DFT results

Calculations on Mg-site Ag in Mg4LaY in #216 (1 out of 32) with r2SCAN+SOC yield an electronic density of states near the Fermi level (within about 0.4 eV) of 0.913 states/eV per atom.
With DFT-PBEsol, we obtain for the (110) surface plane of Nb5IrRh4 in #123 (4.0 Å thick film) (remark: doubtful) an electronic density of states near the Fermi level (within about 0.2 eV) of 1.194 states/eV per atom.
Calculations on a (101) film of EuAgSeF (about 11 Å thick, with Te for the outermost Se) with DFT-r2SCAN yield a magnetic moment per atom of 1.7 Bohr magnetons per atom.
With DFT-HSE06, we obtain for Na substituting for Si (site 2 of 3) in open-framework Si (Si24) in Cmcm (1 in 36) (remark: doubtful: it includes the strain energy of another functional's geometry) a substitution energy of 3.2 eV.
With BLYP+U, we obtain for LuBiO4 in #88 (remark: doubtful) a directionally averaged hole effective mass (harmonic mean) of 3.157 m0.
With optPBE-vdW, we obtain for InGa3Al2N6 in #5 (remark: doubtful: it includes the strain energy of another functional's geometry) a formation enthalpy of -0.8 eV/atom.
With SevenNet-0 (machine-learned potential), we obtain for neutral Fe on the Co site (14-fold site) in FeCoAl in #156 (36 atoms per supercell, pure elements as reference) a formation energy of 0.3 eV.
Calculations on Br-site Te (next to 2 Na and 4 Tl) in NaTl3Br4 in #65 (with 12.5% tellurium) with DFT-r2SCAN (remark: doubtful: the moment doesn't fit the electron count, so bands are partly filled on this k-mesh) yield a net spin magnetization integrated over the cell of 0.592 Bohr magnetons and a largest on-site spin moment of 0.253 Bohr magnetons.
Calculations on Ru2NiPtAl4 in Cmmm with DFT-r2SCAN yield a density of 8.962 g cm⁻³, a mean nearest-neighbour distance of 2.545 Å, an average distance between Pt and its 8 nearest neighbours of 2.589 Å and an average distance between Ni and its 8 nearest neighbours of 2.552 Å.
Calculations on neutral In on the Hf site (13-fold site) in Hf6PdIn2 in #189 (27-atom host supercell) with HSE12s yield an electronic density of states near the Fermi level (within about 0.4 eV) of 0.611 states/eV per atom.
Calculations on the (100) surface plane of Ta2Co2Al in #127 (13.6 Å thick film) with r2SCAN+rVV10 (remark: doubtful: it includes the strain energy of another functional's geometry) yield a surface energy per unit area of 3.1 J/m2.
With r2SCAN+rVV10, we obtain for Au-site Ni in CaMg2Au2 in #10 (1 out of 12) an electronic density of states near the Fermi level (within about 0.4 eV) of 0.438 states/eV per atom.
Calculations on a neutral Pd-on-Sn antisite (site 2 of 2) in TiPd12Sn3 in P4/mmm (32-atom cell) with TM yield an electronic density of states near the Fermi level (within about 0.4 eV) of 0.597 states/eV per atom.
Calculations on the (100) surface plane of ZrMnPt2 in #139 (8.0 Å thick film) with DFT-r2SCAN yield a magnetic moment per atom of 1.0 Bohr magnetons per atom.
With DFT-PBEsol, we obtain for a neutral K vacancy in K2ZnPo2 in Ibam (30-atom cell, from the pure elements) a formation energy of 2.6 eV.
With HISS, we obtain for the (10-10) surface plane of MnSn in #191 (7.7 Å thick film) (remark: doubtful: it includes the strain energy of another functional's geometry) a surface energy per unit area of 0.5 J/m2.
With DFT-r2SCAN, we obtain for the (11-20) surface plane of MoRu7 in #187 (5.4 Å thick film) a surface energy per unit area of 3.3 J/m2.
Calculations on the (100) surface plane of ordered In0.6Ga0.4Te in #139 (8.6 Å thick film) with DFT-PBEsol yield a surface energy per unit area of 0.3 J/m2.
With DFT-PBEsol, we obtain for the (100) surface of BaAu3Ge in I4mm (7.1 Å film) an electronic density of states near the Fermi level (within about 0.2 eV) of 0.408 states/eV per atom.
With r2SCAN+D3(BJ)-ATM+SOC, we obtain for P-site Ge (site 3 of 3) in B5P3AsSb in #160 (1 out of 12) a calculated largest gap near E_F of 0.565 eV and a calculated gap between the highest occupied and lowest unoccupied levels of 0.000 eV.
With DFT-r2SCAN, we obtain for N-site C (next to 1 Ge, 1 Hf and 2 Si) in HfGe3Si2N8 in #12 (1 out of 16) a unit-cell edge length a of 10.07 Å, a lattice parameter b of 5.841 Å, a c-axis lattice parameter of 5.870 Å, an average of the 4 shortest interatomic distances from the doping site of 2.006 Å and a change in cell volume per atom of 0.663 %.
With DFT-HSE06, we obtain for the (110) surface plane of Au4Ag3Al in #123 (6.3 Å thick film) (remark: doubtful: it includes the strain energy of another functional's geometry) a surface energy per unit area of 0.9 J/m2.
Calculations on the (100) surface plane of Ga3N2P in #5 (5.1 Å thick film) with DFT-HSE06 yield a surface energy per unit area of 1.1 J/m2.
With DFT-HSE06, we obtain for neutral Al on the Pt site in BaPtAl2 in #63 (32-atom host supercell) an electronic density of states near the Fermi level (within about 0.4 eV) of 0.435 states/eV per atom.